{"compound": "Cu2ZnAlSe4", "space_group": "I-42m, tetragonal", "system": "neutral selenium self-interstitial (Se_i), 32-atom simulation cell", "method": "HISS", "density of states within about 0.4 eV of the Fermi level [states/eV per atom]": 0.364}
{"compound": "Ti10PdSb5", "space_group": "C2", "system": "neutral Ti-on-Sb antisite (next to 2 Pd and 8 Ti), 32-atom cell", "method": "r²SCAN", "density of states within about 0.4 eV of the Fermi level [states/eV per atom]": 0.902}
{"compound": "CoNi5Ge2", "space_group": "Pbam, orthorhombic", "system": "zinc dopant on a germanium site (ZnGe), sublattice concentration 1/8", "method": "AM05", "density of states within about 0.4 eV of the Fermi level [states/eV per atom]": 0.959, "spin polarisation near the Fermi level [%]": -34.23, "net spin moment of the cell [μB]": 6.642, "largest spin moment on one atom [μB]": 0.987}
{"compound": "inverse Heusler Fe2CoGe", "system": "copper dopant on an iron site (CuFe) (next to 4 Fe and 4 Ge), 25% Cu doping", "method": "optB88-vdW", "density of states within about 0.4 eV of the Fermi level [states/eV per atom]": 0.749, "spin polarisation near the Fermi level [%]": -38.90, "net spin moment of the cell [μB]": 9.184, "largest spin moment on one atom [μB]": 2.628}
{"compound": "Al4Ti3C6", "space_group": "R-3m, rhombohedral", "method": "v2-sregTM", "density of states within about 0.4 eV of the Fermi level [states/eV per atom]": 0.167}
{"compound": "MgNi4Zn", "space_group": "F-43m, cubic", "method": "HSE12s", "density of states within about 0.4 eV of the Fermi level [states/eV per atom]": 0.585}
{"compound": "Sc3Rh", "space_group": "Pnma, orthorhombic", "method": "r²SCAN", "density of states within about 0.4 eV of the Fermi level [states/eV per atom]": 0.938}
{"compound": "Y4Ir7Ge6", "space_group": "Im-3m", "system": "neutral Ir vacancy (4-fold site), 34-atom cell", "method": "HSE", "density of states within about 0.4 eV of the Fermi level [states/eV per atom]": 0.288}
{"compound": "Ti2Mo4Si5", "space_group": "C2/c, monoclinic", "system": "neutral molybdenum vacancy (VMo) (8-fold site), 44-atom simulation cell", "method": "SG4", "density of states within about 0.4 eV of the Fermi level [states/eV per atom]": 0.609}
{"compound": "Ti2Si3", "space_group": "Fmmm", "system": "As substituting for Si (site 1 of 2), 1 in 18", "method": "HSE", "density of states within about 0.4 eV of the Fermi level [states/eV per atom]": 0.259}
{"compound": "CaRuGa2", "space_group": "R-3m, rhombohedral", "system": "iridium dopant on a ruthenium site (IrRu), sublattice concentration 1/8", "method": "r²SCAN+SOC", "density of states within about 0.4 eV of the Fermi level [states/eV per atom]": 0.438}
{"compound": "TiNbCo4Al2", "space_group": "P-4m2, tetragonal", "method": "r²SCAN+rVV10", "density of states within about 0.4 eV of the Fermi level [states/eV per atom]": 0.767}